DFT results

[DFT (LDA)] perovskite-phase SrZrO₃ with 1 gallium and 1 tantalum co-substituted for zirconium in every 8 formula units, zero-stress geometry in P1̄, lowest-energy atomic arrangement found, axes chosen so that a_pc ≤ b_pc ≤ c_pc (remark: the same calculation in PBEsol on the r2SCAN+rVV10 structure missed its lab check): electronic contribution to the permittivity along a = 4.67, optical dielectric constant along the b axis = 4.69, ε_∞ (E ∥ c) = 4.66
[r²SCAN with HSE06 band edges] cubic MgZn₃Se₄ in P4̄3m, W_Mg center, ordered alloy (remark: a charge may not be stable): maximum stable charge state = 3 e
[RPBE] antimony diffusing through bulk ruthenium (remark: the same calculation in r2SCAN missed its lab check): activation energy for diffusion (including any defect formation energy) = 4.40 eV
[HSE06-D3(BJ)//r²SCAN+rVV10] bare GaN(10-10), reaction ZnEt2 → ZnEt* + Et* (dissociative adsorption), 0.99 nm² surface cell: calculated thin-slab E_g including surface states prior to reaction = 2.82 eV, energy of the slab's highest occupied state with respect to vacuum prior to reaction = -6.30 eV, E_LUMO of the slab vs. vacuum (before the step) = -3.49 eV, calculated thin-slab band gap including surface states with the products adsorbed = 2.87 eV
[r²SCAN-D4/SMD//B3LYP-D4 with no outer waters] complex formation in water (C₉H₆NO⁻ + [Fe(H₂O)₆]³⁺ ⇌ [Fe(C₉H₆NO)(H₂O)₄]²⁺ + 2 H₂O), ligand, in any protonation state: 8-hydroxyquinolinate (remark: the same calculation in ωB97M-V/SMD missed its lab check; the method's mean absolute error on like measurements is 10.1 log units; a ligand is largely a radical, so the oxidation state is only formal): common logarithm of the equilibrium binding constant at 25 °C = 33.3
[BEEF-vdW on rev-vdW-DF2 geometries] bare monoclinic HfO₂(001) substrate, ordered monolayer of the alcohol C10H5F17O (R-OH → RO* + H*, R = 1H,1H,2H,2H-perfluorodecyl, H* on a surface anion), 2-molecule cell, 2.53 molecules/nm² (remark: this kind of calculation missed its lab check; such changes were mostly too negative; the surface may rebuild to a lower form): coating-induced work function change Δφ from the vacuum level shift under flat-band conditions = -0.79 eV
[harmonic transition-state theory on optB88-vdW//rev-vdW-DF2] the reaction Ir(CH2CHCH2)(CO)3* → Ir(CH2CCH2)(CO)3* + H* on Ir(111) precovered with 3.1 CH2CHCH2 per nm², 1.61 nm² cell (remark: the same calculation in rev-vdW-DF2 missed its lab check on clean surfaces' barriers; a bond is so stretched that an adsorbate may be little more than its pieces; a ligand is bound by another atom than usual; the barrier may be far too high, as the path may not begin at the reactant's lowest pose; may be too fast, as any rise to the separated fragments isn't counted): 200 °C forward rate constant, log10(k/s⁻¹) = 9.1, 300 °C forward rate constant, log10(k/s⁻¹) = 9.9, 400 °C forward rate constant, log10(k/s⁻¹) = 10.4
[DFT-HSE06] Hf on Si's site near the interface of HfO2 on Si(001), 0.4 Å into the amorphous HfO2 from interface 2, the lower (001) face of Si against HfO2, at a site bonded to 2 O + 2 Si, Fermi level at the VBM of Si, against hcp Hf and Si (remark: one site in one model; includes a wider rearrangement of the stack; a hybrid's energy for a metal is a doubtful reference; not checked against measurements): formation energy for a defect charge of +1 = -0.77 eV, formation energy for a defect charge of 0 = -0.37 eV, formation energy for a defect charge of -1 = 1.33 eV
[PBEsol on HSE06 geometries] HfZrO₄ in Pc, C_O–C_O, polar orthorhombic phase, Hf and Zr in alternate (001) planes, charge -1, spin 1/2, on the O site with 2 Hf and 2 Zr at a mean 2.19 Å and the O site with 2 Hf and 2 Zr at a mean 2.19 Å, about C1 symmetry, nucleus: C with 1 C at 1.46 Å, 2 Zr at 2.16 to 2.17 Å and 2 Hf at 2.33 to 2.48 Å, part of the defect, 1.46 Å from the atom with the most spin (remark: this charge is never the stable one): isotropic HFCC for ¹³C = -0.21 MHz, axial component b of the carbon-13 hyperfine tensor (A∥ = a + 2b) = 16.1 MHz, net unpaired spin inside the atomic Voronoi polyhedron = 0.199 electrons
[ωB97M-V/SMD//B3LYP-D4] oxidation of the Ge-Ge bond in the Ge(GeH₃)₂(OH)-GeH₃ cluster (a model for germanium) by H₂O₂ in the presence of F⁻ in aqueous medium, 3 additional explicit water molecules, 1 M preassociated etchant, stepwise oxidation (remark: this method missed its lab check; ωB97M-V's barriers for Ge and SiGe are far above those from measured etch rates): free energy of activation ΔG_act (25 °C, max. rise from reactants or any prior minimum) = 129.1 kJ/mol, log10 of the Eyring rate constant per bond (s⁻¹) at 25 °C and 1 M preassociated etchant = -9.8
[rev-vdW-DF2] clean Nb(110) single-crystal surface, ordered monolayer of the carboxylic acid C13H26O2 (R-COOH → RCOO* + ½ H2, R = dodecyl), 1-molecule cell, 4.34 molecules/nm² (remark: not checked against measurements; a carboxylate has bent over, and binds through its carbon too): per-molecule reaction energy ΔE_r (from the uncoated surface and gaseous reactant, ΔE_r < 0 favorable) = -4.08 eV, monolayer formation energy per unit area from the uncoated surface and the gas (negative if favourable) = -17.7 eV/nm²
[PBEsol ΔSCF on r²SCAN+rVV10 geometries] Y₂O₃(111) (bixbyite, fluorinated, bridging F at 3.1 nm⁻²), F atom (in C5HF6O2; bonded to C; 3.2 Å above the adsorbate-free surface's top heavy atom; one of 3 alike) of reacted hexafluoroacetylacetone (enol) (split into C5HF6O2 (on Y) and H (on O)), adsorbate coverage of 0.52 per nm² (remark: its lab check passed, but had no case like this; other products may be lower): F 1s BE (vs. E_vac of the adsorbate-free surface, one-point calibration to experiment) = 693.28 eV